| Compound | System | Method | Remark | Result |
|---|---|---|---|---|
| aq. reaction producing Si(OH)(ONH2)(SiH3)2 + SiH4 from NH2OH + Si(OH)(SiH3)3 | undissociated molecules at 1 mol/L in pure water, no explicit solvent | LC-ωPBE-D3(BJ)/SMD//B3LYP-D4 | checked against only a few measurements | Gibbs free energy of reaction at 25 °C -75.7 kJ mol⁻¹ |
| 4H-SiC(0001), with one H on each top Si atom, after replacing 12.2 H per nm² by F | removal of one surface atom as SiF4(g), 0.98 nm² cell | HSE06//r²SCAN+rVV10 | not checked against measurements; a rebuilt layer, which a real surface needn't reach; an upper bound; on the hexagonally stacked one of this polytype's two terraces | energy cost of removal at the easiest site found, with any ligands abstracted from the surface 8.75 eV |
| a-InGaZnO (In:Ga:Zn = 4:1:1) | In atom (neighbours O at 2.13, 2.17, 2.17, 2.22, 2.24 and 2.38 Å; nearest metal Zn at 2.80 Å; 3.72 Å from the defect) at an O vacancy holding one H (charge 0; as H on metal; the missing O was bonded to 3 In and 1 Zn; nearest metals Zn at 1.6 Å, In at 2.1 Å, In at 2.2 Å, In at 3.6 Å and In at 3.6 Å) | HSE06 on r²SCAN geometries | not checked against measurements; a learned potential made the glass; this method's Ga and In couplings were 30 to 70% too small in two measured radicals; the isotropic part lacks core polarization; this form is never the stable one in HSE06 | A_iso(¹¹⁵In) 57.1 MHz; ¹¹⁵In A-tensor principal value (smallest by absolute value) 54.5 MHz; intermediate-magnitude principal value of the ¹¹⁵In hyperfine tensor 54.9 MHz; ¹¹⁵In hyperfine coupling tensor principal component (largest in magnitude) 62.0 MHz |
| the aqueous reaction Si(NH2)3(NHBH2) + HF → BH2(NH2) + SiF(NH2)3 | undissociated molecules at 1 mol/L in pure water, no explicit solvent | LC-ωPBE-D3(BJ)/SMD//B3LYP-D4 | ωB97M-V favors borates' fluorination far too much, to judge by measurements; the continuum hydrates HF too weakly | Gibbs free energy of reaction at 25 °C -101.6 kJ mol⁻¹ |
| fourth transition state in the aqueous cleavage of the Si-O bond of Si(OSiH3)F2-OSiH3 (a cluster model of SiO2) by NH3 | 3 further explicit waters, etchant at 1 mol/L, associative path; at this point: Si-O breaks | ωB97M-V/SMD//B3LYP-D4 | - | Wiberg bond order (WBO) of the silicon–oxygen bond to the leaving group 0.07; charge of the central Si in Knizia's intrinsic atomic orbital scheme 1.94 e; IAO charge q(O) of the leaving atom -0.91 e |
| ZrO2 in the antipolar Pbca structure, dual-substituted on the cation sublattice with 12.5% Ga and 12.5% Nb | stress-free, one quasi-random Zr24Ga4Nb4O64 cell | r²SCAN+rVV10 | - | effective coordination number of O 3.3; d_mean(O), bond length 2.112 Å |
| a-InGaZnO (In:Ga:Zn = 1:3:6) | In atom (neighbours O at 2.09, 2.09, 2.16, 2.24, 2.24 and 2.29 Å; nearest metal Ga at 3.02 Å; 4.97 Å from the defect) at an O vacancy holding one H (charge 0; as H on metal; the missing O was bonded to 1 Ga and 2 Zn; nearest metals Ga at 1.7 Å, Zn at 1.8 Å, Zn at 2.2 Å, Zn at 2.6 Å and Ga at 3.2 Å) | HSE06 on r²SCAN geometries | not checked against measurements; a learned potential made the glass; this method's Ga and In couplings were 30 to 70% too small in two measured radicals; the isotropic part lacks core polarization; this form is never the stable one in HSE06 | A_iso(¹¹⁵In) 87.0 MHz; ¹¹⁵In A-tensor principal value (smallest by absolute value) 84.0 MHz; intermediate-magnitude principal value of the ¹¹⁵In hyperfine tensor 84.0 MHz; ¹¹⁵In hyperfine coupling tensor principal component (largest in magnitude) 92.0 MHz |
| amorphous form of InGaZnO4 | Ga atom (bonded to 4 O; 3.76 Å from the defect) at an O vacancy holding one H (charge +1; as H on metal; the missing O was bonded to 2 Ga and 1 Zn; nearest metals Ga at 1.9 Å, Zn at 2.4 Å, Ga at 2.9 Å, Ga at 3.0 Å and In at 3.5 Å) | DFT-r2SCAN | not checked against measurements; a learned potential made the glass; without the cell's charged background, about 0.2 eV higher per unit of positive charge; with the core hole its sign may differ | Ga 1s binding energy shift without final-state effects, relative to the Ga average in the defect-free film 0.27 eV; initial-state Ga 1s core-level binding energy shift relative to the same atom in the defect-free structure -0.07 eV |